First-principles data

Calculations on the S_Se⁰ defect in Re1 S1 Se1 [I-4m2] (cell size N_atoms = 24) with r2SCAN meta-GGA yield a mean outward displacement of first-shell atoms from the defect site of -0.028 angstrom and a maximum host-atom displacement of 0.035 angstrom.
With MACE-MPA-0 (machine-learned potential), we obtain for Hf5 N7 Zr2 [I4/mmm] an elastic stiffness c44 of 103.3 GPa and a Poisson's ratio (Voigt–Reuss–Hill average) of 0.299.
With SevenNet-0 (machine-learned potential), we obtain for the (001) surface of Cu1 Ga1 O1 S1 [P2_1/c] (film 14.7 angstroms in thickness) a surface energy per unit area of 0.46 J/m^2.
With DFT (PBEsol), we obtain for the (100) surface of Ag2 Ge1 S1 Te2 [Cmc2_1] (film 19.5 angstroms in thickness) an ionization potential of 4.89 eV.